According to r²SCAN+rVV10, a P4_2/mnm SnO2(100)/Cmc2_1 Si2N2O(110) stack has a work of separation of 2.02 J/m², a shortest distance across of 1.66 Å and an interface dipole of 0.501 eV.
According to r²SCAN+rVV10 with HSE06 band edges, the Pd(111)/YAlO3(001) interface has an electron barrier of 4.07 eV.
According to r²SCAN+rVV10, a Fm-3m PbTe(100)/I4/mmm Ba2HfS4(001) stack has a work of separation of 0.440 J/m², a shortest distance across of 3.21 Å and an interface dipole of 0.872 eV.
According to r²SCAN+rVV10, an I4/mcm CuAl2(211)/F-43m BN(110) stack (remark: this method failed a lab check: work of separation) has a work of separation of 1.37 J/m².